DFT results

r²SCAN run on Ag₂SiTe₃ (space group Imm2, no. 44) finished: density = 5.68 g/cm3, atomization energy per atom = 2.95 eV per atom, D(E_F) = 0.126 per eV per atom